Compound & Symmetry & System & Functional & Remark & Result \\
\hline
PrAsTe & Pnma, No. 62 & - & DFT (r2SCAN) & - & shear modulus 40 GPa; E 100 GPa \\
Zr2RuGa3 & Cm & (001) surface & DFT (r2SCAN) & - & specific surface energy 1.55 J m⁻² \\
Zn$_{3}$InGaO$_{6}$ & R3m, No. 160 & temperature: 300, mass of: In, mass: 300.0 & Boltzmann equation in the hybrid HSE06, with In's mass set to 300 & - & proportion of lattice thermal conductivity due to interband phonon tunnelling at 300 K (Boltzmann transport, HSE06, modified mass for one element) 1.22 %; HSE06-BTE ratio of four-phonon to total scattering for heat-conducting modes at T = 300 K, with the mass of one atomic species altered 6.1 %; Λ$_{50}$% of κ$_{L}$ accumulation (300 K, BTE, HSE06, one element's mass changed) 93.3 nm; a-axis phonon thermal conductivity κ$_{ph}$ at T = 300 K from HSE06 Boltzmann transport with one element's mass artificially changed 24.06 W/(m·K); κ$_{L}$ along b at 300 K (BTE, HSE06, one element's mass modified) 24.06 W/(m·K); lattice thermal conductivity along the c axis at 300 K (BTE, HSE06) with the atomic mass of one element altered 9.16 W/(m·K) \\
Hf$_{2}$GaSb$_{3}$ & P$\bar{4}$m2, No. 115 & - & linear response in r2SCAN & - & electron-phonon mass enhancement parameter λ at the r2SCAN level 0.43 \\
Nb$_{2}$CS MAX phase & - & - & DFT (r2SCAN) & - & bulk modulus 196 GPa \\
Cs$_{2}$NbF$_{6}$ & P$\bar{3}$m1, No. 164 & - & HSE06 with independent particles & - & ε$_{∞}$ (HSE06-IPA) 2.35; absorption coefficient α at λ = 193 nm from the HSE06 band structure 0.361 per μm \\
GdAgTe$_{2}$ & P$\bar{4}$2$_{1}$m, No. 113 & (001) surface & DFT (r2SCAN) & - & ionisation energy 5.32 eV \\
Mg$_{2}$Mn$_{3}$O$_{8}$ & R$\bar{3}$m, No. 166 & - & r2SCAN+U & - & volume 10.2 Å3/atom \\
Ti$_{3}$ON & Pm, No. 6 & - & DFT (r2SCAN) & - & bulk modulus 175 GPa \\
Mn$_{3}$Pd$_{5}$ & Cmmm, No. 65 & wavelength: 827, thickness: 10 & r2SCAN, from the optical spectrum & - & free-carrier plasma energy 4.64 eV \\
defect chalcopyrite ZnGa$_{2}$Te$_{4}$ & - & - & hybrid DFT (HSE06) & - & assured m*$_{DOS}$,e (HSE06) 0.41 m_0 \\
defect chalcopyrite CdGa$_{2}$Te$_{4}$ & I$\bar{4}$, No. 82 & temperature: 300 & Boltzmann equation in PBEsol & - & average phonon thermal conductivity at 300 K from Boltzmann transport with the PBEsol functional 2.76 W/(m·K); lowest directional κ$_{L}$ at 300 K from the PBEsol phonon Boltzmann transport equation 2.61 W/(m·K); lattice thermal conductivity anisotropy κ$_{max}$/κ$_{min}$ at 300 K (PBEsol, BTE) 1.17; mean frequency-normalised phonon broadening at 300 K from Boltzmann transport with the PBEsol functional 1.17 %; relative contribution of phonon coherences to the lattice thermal conductivity at 300 K (BTE, PBEsol) 1.55 % \\
Nb3Te2 & I4/mmm & - & phonons alone in r2SCAN, at 300 K & - & r2SCAN electron mean free path at 300 K 5.5 nm \\
BiInO$_{4}$ & Cmmm, No. 65 & - & r2SCAN+rVV10 & - & T$_{vis}$ (daylight, 10 nm thick film) 75 %; negative of the ratio of the real to the imaginary part of the permittivity at 1550 nm 0.00; reflectance R at λ = 1550 nm 20 %; reflectance difference between polarizations at 1550 nm 4 points \\
Ga$_{2}$Te$_{3}$ & Cc, No. 9 & - & DFT (r2SCAN) & without LO-TO splitting & highest phonon wavenumber at q = 0 (without LO–TO splitting) 233 1/cm \\
Zr$_{2}$SnO$_{6}$ & P$\bar{3}$1m, No. 162 & - & B3LYP & - & volume 12.6 Å3/atom \\